First-principles data

Q: What does LDA give for antiparallel bilayer SnSe$_{2}$ with eclipsed interfacial anions (AbC CbA stacking) (sites lettered from the bottom, anions in capitals) (remark: not checked against measurements)?
A: The energy relative to AbC AcB stacking is 114.89 meV per unit cell and the interlayer spacing between the facing atomic planes is 3.745 Å.

Q: What does LDA give for an antiparallel PtSe$_{2}$ homobilayer with an interlayer registry midway between AbC AcB and AbC BaC (sites lettered from the bottom, anions in capitals) (remark: not checked against measurements)?
A: The energy relative to AbC AcB stacking is 36.81 meV per unit cell and the interlayer spacing between the facing atomic planes is 2.805 Å.